{"compound": "Sc6TeO12", "space_group": "R-3", "system": "Te vacancy", "method": "r²SCAN with HSE06 band edges", "remark": "further charges may be stable", "(3+/4+) level relative to the valence band maximum [eV]": 0.88, "(3+/4+) level's depth below the conduction band minimum [eV]": 4.52, "(2+/3+) level relative to the valence band maximum [eV]": 1.68, "(2+/3+) level's depth below the conduction band minimum [eV]": 3.72, "(+/2+) level relative to the valence band maximum [eV]": 1.77, "(+/2+) level's depth below the conduction band minimum [eV]": 3.63}
{"compound": "monoclinic LaSiP3", "space_group": "P21/c, No. 14", "system": "Ge at the P position, site multiplicity 4, Wyckoff letter e, coordinates 0.16 0.06 0.46", "method": "HSE06", "(0/+) level relative to the valence band maximum [eV]": 0.12, "donor ionization energy (0/+) [eV]": 1.15, "acceptor ionization energy (-/0) [eV]": 0.31, "(-/0) level's depth below the conduction band minimum [eV]": 0.96}
{"compound": "monoclinic Zn2WO4", "space_group": "C2/c, No. 15", "system": "Re at the W position, in the growth regime where the defect forms most readily", "method": "r²SCAN with HSE06 band edges", "defect formation energy E^f for a mid-gap Fermi level [eV]": 2.91}
{"compound": "tetragonal platinum(II) sulfide", "system": "Br at the S position, in the growth regime where the defect forms most readily", "method": "r²SCAN with HSE06 band edges", "remark": "further charges may be stable", "defect formation energy E^f for a mid-gap Fermi level [eV]": 2.00}
{"compound": "antifluorite sodium selenide", "system": "self-trapped electron polaron", "method": "r²SCAN+rVV10", "remark": "no self-trapped carrier was found", "self-trapping energy EST [eV]": 0.00}
{"compound": "(103) tetragonal Ba3Lu2O6 surface", "space_group": "I4/mmm, No. 139", "system": "terminated by Ba over 2 O, from the bulk band edges", "method": "r²SCAN", "E_vac − E_VBM [eV]": 3.32}
{"compound": "LiZn(SO4)F", "space_group": "Pnma", "system": "(100) surface, ending in O over ZnSO2", "method": "r²SCAN", "occupied surface-state energy relative to the VBM [eV]": 0.17, "energy separation of unfilled surface states below the conduction-band bottom [eV]": 0.51, "isotropic surface stress f (tensile positive) [N/m]": 0.4}
{"compound": "stibivanite-2O (VSb2O5)", "system": "(011) surface plane, terminated by O over Sb, O and VO", "method": "r²SCAN+U", "surface formation energy [J/m^2]": 0.13}
{"compound": "cubic Ba2ZrTiO6", "space_group": "Fm-3m, No. 225", "system": "Nb at the Ti position", "method": "HSE06", "remark": "further charges may be stable", "(0/+) level relative to the valence band maximum [eV]": 3.78, "donor ionization energy (0/+) [eV]": 0.09}
{"compound": "orthorhombic LiB13C2", "space_group": "Imma, No. 74", "system": "P at the C position", "method": "r²SCAN with HSE06 band edges", "ZPL position for electron capture by a center of charge 0 [eV]": 1.70, "Franck-Condon shift dFC for capture of an electron by a center of charge 0 [eV]": 0.53, "average phonon energy for electron capture in charge state 0 [meV]": 75, "lower-bound Huang-Rhys factor for capture of an electron by the defect with charge 0": 7.0, "classical CC-diagram barrier to nonradiative electron trapping by a defect of charge 0 [eV]": 0.66, "luminescence peak if a centre of charge 0 captures an electron radiatively [eV]": 1.18}
{"compound": "monoclinic BiCuO2", "space_group": "P21/m, No. 11", "method": "r²SCAN+rVV10", "single-layer electron affinity [eV]": 2.51, "layer thickness between outermost atomic planes [Å]": 3.55, "bulk interlayer spacing [Å]": 5.86, "shortest interatomic distance between layers [Å]": 2.71}
{"compound": "LaPt3Al2", "space_group": "P6/mmm", "system": "(11-21) surface, ending in half a plane of Pt over LaPt2Al2", "method": "r²SCAN", "WF [eV]": 3.94}
{"compound": "monoclinic NaSbS2", "space_group": "C2/c", "system": "(010) surface, ending in Na over Sb", "method": "r²SCAN", "surface formation energy [J/m^2]": 0.22}
{"compound": "2H-YCuO2", "system": "Dy at the Y position, in the growth regime where the defect forms most readily", "method": "r²SCAN with HSE06 band edges", "remark": "further charges may be stable", "defect formation energy E^f for a mid-gap Fermi level [eV]": 0.09}
{"compound": "Mn2Ir", "space_group": "Cmcm", "system": "(131) surface, ending in Mn2Ir over Mn2Ir", "method": "r²SCAN", "isotropic surface stress f (tensile positive) [N/m]": 1.2}
{"compound": "(001) orthorhombic LaCu surface", "space_group": "Pnma, No. 62", "system": "terminated by LaCu over LaCu", "method": "r²SCAN", "isotropic surface stress f (tensile positive) [N/m]": 1.2}